First-principles data

[ωB97M-V//r2SCAN+rVV10] chlorinated m-HfO2(-111), Cl areal density 9.2 × 10¹⁴ cm⁻², reaction Hf* + 4 Cl* + 2 Hacac(g) → Hf vacancy + HfCl2(acac)2(g) + 2 HCl(g) at a top Hf atom (originally bonded to 4 O and 3 Cl), surface unit cell of 1.31 nm² (remark: r2SCAN+rVV10 missed its lab check on which materials etch; includes the strain of a crowded layer; may include a rearrangement of the surface): overall reaction energy per atom removed = 0.59 eV
[hybrid DFT (HSE06)] diamond cubic Si (Fd-3m), Sn on Si's site next to interstitial C, charge -1, spin 1/2, about Cs symmetry, nucleus: Sn with 4 Si at 2.55 to 2.63 Å, part of the defect, 3.24 Å from the atom with the most spin (remark: probably depends on the cell's size): net spin on the atom (in its Voronoi cell) = 0.031 electrons, net s spin on the atom (in its PAW sphere) = 0.011 electrons, net p spin on the atom (in its PAW sphere) = -0.006 electrons, net d spin on the atom (in its PAW sphere) = 0.013 electrons, net f spin on the atom (in its PAW sphere) = 0.001 electrons
[DFT (r2SCAN)] tetragonal (P42/nmc) ZrO2 with La on 12.5% of the cation sites and compensating vacancies on 3.12% of the O sites, with the dopants filling adjacent cation planes in turn, normal to the polar phase's a axis, fully relaxed Zr28La4O62 supercell (remark: not checked against measurements; the tetragonal cell is distorted, and is tetragonal only on average): shortest edge of the pseudocubic cell = 5.171 Å, middle edge of the pseudocubic cell = 5.213 Å, longest edge of the pseudocubic cell = 5.227 Å
[ωB97M-V/SMD//B3LYP-D4 with 12 explicit outer waters] uncharged aqueous species [Si(C2H4NO2)(OH)3], trigonal bipyramidal, singlet, ligand bound by 1 amine N and 1 carboxyl O; ligand, in any protonation state: glycinate: total intrinsic atomic orbital charge on the outer waters = -0.05 e
[DLPNO-CCSD(T)/CBS//B3LYP-D4 plus ωB97M-V/SMD solvation with no outer waters and a literature proton hydration energy] the aqueous equilibrium [SbCl2(OH)2]⁻ + H2O ⇌ [SbCl2(OH)3]²⁻ + H⁺ (remark: the same calculation in ωB97M-V/SMD missed its lab check; the method's mean absolute error on like measurements is 4.4 log units): pKa at 25 °C = 12.8
[RPBE on r2SCAN+rVV10 geometries] Ti adatom on a free-standing 1T-PtSe2 monolayer with a nearest-neighbour Se divacancy across the layer, one vacancy in the top and one in the bottom face (remark: the same calculation in r2SCAN+rVV10 missed its lab check; may not be converged): energy relative to the free atom (at the transition state for passing through) = -5.42 eV
[r2SCAN + transition-state theory with a kT/h prefactor] V_O defect in the vicinity of the interface between a-Al2O3 and the (11-20) surface of ZnO, 0.5 Å into the amorphous Al2O3 from interface 1, total charge +1, reaction: H in the O vacancy → the vacancy + H on a nearby anion (remark: one path at one site in one model; not checked against measurements): log10 of the zero-point-corrected forward rate per second (at 125 °C) = -19.9, log10 of the zero-point-corrected forward rate per second (at 400 °C) = -6.2, log10 of the zero-point-corrected reverse rate per second (at 125 °C) = 7.3, log10 of the zero-point-corrected reverse rate per second (at 400 °C) = 9.8
[transition-state theory on r2SCAN+rVV10] bare Cu(111), reaction Hf(OtBu)4 → C16H35HfO4* + H* (by C-H scission; Hf(OtBu)4 = tetrakis(tert-butoxo)hafnium) at a full inhibitor layer of pyridine (bound by pyridine → C5H4N* + ½ H2; 4.7 per nm²), 1.48 nm² cell, gas at 10 Pa (remark: not checked against measurements; a higher saddle may lie on the way; assumes that the H is carried off; the inhibitors move aside, over an unknown barrier; with estimated vibrations): log10 of the net rate per site in s⁻¹, ignoring competing reactions (150 °C) = -32.1, log10 of the net rate per site in s⁻¹, ignoring competing reactions (250 °C) = -27.0, log10 of the net rate per site in s⁻¹, ignoring competing reactions (350 °C) = -23.5
[DFT (r2SCAN)] molybdenum impurity at the (11-23)[1-100] symmetric tilt boundary in hexagonal close-packed ruthenium, solute at the Ru site with the most free volume, 1 atom per 0.83 nm² (remark: this method missed its lab check): segregation energy from a substitutional site in bulk Ru (negative if bound) = -0.34 eV
[harmonic transition-state theory on optB88-vdW//rev-vdW-DF2] breakdown of CHC(C)CH already adsorbed on molybdenum (111) into CHCC* and CH* (remark: the same calculation in rev-vdW-DF2 missed its lab check on barriers; the barrier may be too low, as DFT didn't follow the whole path): log10 of the forward rate constant in s⁻¹ (200 °C) = 5.5, log10 of the forward rate constant in s⁻¹ (300 °C) = 6.9, log10 of the forward rate constant in s⁻¹ (400 °C) = 7.9, log10 of the backward rate constant in s⁻¹ (300 °C, per site at unit coverages) = 3.7
[HISS] MgO, O-site P, N↑ − N↓ equivalent to 0 μB at q = +3 and 1 μB at q = +2 (remark: it has rearranged away from the named sites; a lower electronic state was found; one charge is never the lowest (negative U); such values missed their lab check): vertical emission energy if radiative (electron capture at charge +3) = 1.53 eV, vertical photoionization energy (hole release from charge +3) = 6.28 eV
[r2SCAN-D4//ωB97X-D3(BJ)] gas-phase ion-pair formation e⁻ + Fe(CO)4(NCMe) → Fe(CO)4⁻ + MeCN⁺ + e⁻, NCMe: acetonitrile (remark: not checked against measurements; the double hybrid and the other functionals disagree): thermochemical threshold energy at 0 K = 10.25 eV
[DFT (r2SCAN)] NbN (P-6m2), Cu on Nb's site (remark: not checked against measurements): solution energy (against bulk Cu and bulk Nb) = 4.15 eV
[ωB97X-D3(BJ)] gaseous GeCl3(NHtBu)⁺, doublet, cation of: (tert-butylamino)trichlorogermane (remark: the ion is at best metastable): Ge-Cl distance (center to ligand) = 2.086 Å, Ge-N distance = 1.933 Å, smallest Cl-Ge-Cl angle = 113 degrees, largest Cl-Ge-Cl angle = 114 degrees, smallest Cl-Ge-N angle = 101 degrees, largest Cl-Ge-N angle = 106 degrees
[scalar-relativistic CCSD(T)] isolated neutral K–Ni diatomic system, lowest-lying state found, measured from the free-atom dissociation limit (remark: not checked against measurements): interaction energy (2.2 Å apart) = -0.591 eV
[r2SCAN+rVV10] amorphous SiO2 with 4.1 Si-CH3 per nm², etch step (*O)3Si(CH3) + HF(g) + H2O(g) → (*O)3SiF + CH4(g) + H2O(g) (HF replacing CH3, with H2O as the proton's relay), initial bond lengths at one Si site: Si–O 1.62, 1.64, 1.67 Å, Si–C 1.85 Å, cell area 1.45 nm² (remark: one patch of a glass that a learned potential made; one site of one small amorphous model): lower bound on the transition state's imaginary frequency = 825 cm-1